Computed values

compound & space group & functional & remark & result \\
\hline
Na$_5$Co$_3$F$_{14}$ & P2$_1$/c & DFT-HSE06 & - & calculated band gap 4.0 eV \\
La$_2$Pt$_4$AgGa$_3$ & P-4m2 & DFT-r2SCAN & - & ρλ along the worst axis 24.9 ×10⁻¹⁶ Ω m² \\
Pt$_5$SnGe & P4/mmm & DFT-r2SCAN & - & 4s-projected electron count per Ge site in the occupied bands 1.4; barycentre of the filled part of the Ge 4s band referenced to the Fermi energy -10.37 eV; 4p-projected electron count per Ge site in the occupied bands 2.9; barycentre of the filled part of the Ge 4p band referenced to the Fermi energy -4.91 eV \\
DyH$_2$I & R-3m & DFT-HSE06 & 4f levels left out & calculated band gap 2.3 eV \\